Formula & Case & Functional & Remark & Solute segregation energy, referenced to a substitutional site in bulk Ru (negative values favour segregation) [eV] \\
\hline
(213̄1) twin boundary in hcp Ru with W solute & substituting on the most compressed Ru site, one solute atom per 0.93 nm² & r2SCAN meta-GGA & this method missed its lab check & 0.13 \\